Ti2CoNiIr2Al2 [P-4m2]
functional: r²SCAN with spin–orbit coupling
mL(Co) with spins along the c direction: 0.030 μB
m_orb(Co) for M ∥ a: 0.031 μB

AlCrV [P3m1]
functional: r²SCAN with spin–orbit coupling
mL(Cr) with spins along the c direction: -0.008 μB
m_orb(Cr) for M ∥ a: -0.011 μB

HfNi5Pt6 [Cmmm]
functional: r²SCAN with spin–orbit coupling
m_orb(Hf) for M ∥ a: -0.012 μB
mL(Hf) with spins along the c direction: -0.016 μB

CoScZr2 [P4mm]
functional: r²SCAN with spin–orbit coupling
m_orb(Sc) for M ∥ a: -0.006 μB

ZrMnRu2 [P4/mmm]
functional: r²SCAN with spin–orbit coupling
mL(Mn) with spins along the c direction: 0.027 μB
mL(Ru) with spins along the c direction: 0.018 μB
m_orb(Mn) for M ∥ a: 0.028 μB
m_orb(Ru) for M ∥ a: 0.026 μB

Tl2MnAs2S5 [Cmce]
functional: r²SCAN with spin–orbit coupling
mL(Mn) with spins along the c direction: 0.005 μB
orbital moment μL of Mn for b-axis magnetisation: 0.005 μB

PdPt6Ru [P4/mmm]
functional: r²SCAN with spin–orbit coupling
m_orb(Ru) for M ∥ a: 0.075 μB
mL(Ru) with spins along the c direction: 0.085 μB

Y2Cr2O7 [I41/a]
functional: r²SCAN with spin–orbit coupling
m_orb(Cr) for M ∥ a: -0.029 μB

Mg5MnO6 [C2/m]
functional: r²SCAN with spin–orbit coupling
orbital moment μL of Mn for b-axis magnetisation: 0.003 μB
local orbital moment on Mn with [1 0 0.03] as the spin quantisation axis: 0.003 μB

NiPt8W2 [C2/m]
functional: r²SCAN with spin–orbit coupling
local orbital moment on Ni with [0.35 0 1] as the spin quantisation axis: 0.026 μB
orbital moment μL of Ni for b-axis magnetisation: 0.036 μB

CCo2CrZn [P4/mmm]
functional: r²SCAN with spin–orbit coupling
mL(Cr) with spins along the c direction: -0.005 μB
mL(Zn) with spins along the c direction: -0.002 μB
m_orb(Cr) for M ∥ a: 0.010 μB

Ca3MnP3 [Imm2]
functional: r²SCAN with spin–orbit coupling
mL(Mn) with spins along the c direction: 0.006 μB
m_orb(Mn) for M ∥ a: 0.008 μB

Cl8Sn2TlV [P-1]
functional: r²SCAN with spin–orbit coupling
local orbital moment on V with [1 0.71 −0.54] as the spin quantisation axis: -0.035 μB
local orbital moment on V with [−0.15 1 0.33] as the spin quantisation axis: -0.032 μB

Mn2O6Ti [C2/m]
functional: r²SCAN with spin–orbit coupling
local orbital moment on Mn with [−0.27 0 1] as the spin quantisation axis: -0.014 μB
orbital moment μL of Mn for b-axis magnetisation: -0.011 μB

Mn6V5W [Cmmm]
functional: r²SCAN with spin–orbit coupling
mL(W) with spins along the c direction: 0.006 μB
m_orb(W) for M ∥ a: 0.015 μB

SrPb2CrF8 [P-1]
functional: r²SCAN with spin–orbit coupling
local orbital moment on Cr with [1 0.67 0.28] as the spin quantisation axis: -0.036 μB
local orbital moment on Cr with [−0.77 1 −0.44] as the spin quantisation axis: -0.010 μB

CrPt2Rh9 [P4/mmm]
functional: r²SCAN with spin–orbit coupling
mL(Cr) with spins along the c direction: 0.021 μB
mL(Pt) with spins along the c direction: 0.008 μB
m_orb(Cr) for M ∥ a: 0.017 μB
m_orb(Pt) for M ∥ a: 0.000 μB

Cr2Se4V [C2/m]
functional: r²SCAN with spin–orbit coupling
local orbital moment on Cr with [0.08 1 −0.99] as the spin quantisation axis: 0.004 μB
local orbital moment on V with [0.08 1 −0.99] as the spin quantisation axis: -0.010 μB
local orbital moment on Cr with [−0.17 1 0.09] as the spin quantisation axis: 0.004 μB
local orbital moment on V with [−0.17 1 0.09] as the spin quantisation axis: -0.013 μB

CrCuSe3Sr [Cmcm]
functional: r²SCAN with spin–orbit coupling
orbital moment μL of Cr for b-axis magnetisation: 0.001 μB
m_orb(Cr) for M ∥ a: -0.004 μB

LiSr3RuO6 [R-3c]
functional: r²SCAN with spin–orbit coupling
mL(Ru) with spins along the c direction: -0.009 μB
m_orb(Ru) for M ∥ a: -0.012 μB

MnRu2Zn [P4/mmm]
functional: r²SCAN with spin–orbit coupling
mL(Ru) with spins along the c direction: 0.056 μB
m_orb(Mn) for M ∥ a: 0.028 μB
m_orb(Ru) for M ∥ a: 0.050 μB

MnPt3 [I4/mmm]
functional: r²SCAN with spin–orbit coupling
mL(Mn) with spins along the c direction: 0.028 μB
m_orb(Mn) for M ∥ a: 0.029 μB

CoFe4RhSi2 [P-4m2]
functional: r²SCAN with spin–orbit coupling
mL(Rh) with spins along the c direction: 0.004 μB
m_orb(Co) for M ∥ a: 0.037 μB
m_orb(Rh) for M ∥ a: 0.009 μB

Ta2FeCo3 [R-3m]
functional: r²SCAN with spin–orbit coupling
mL(Ta) with spins along the c direction: -0.026 μB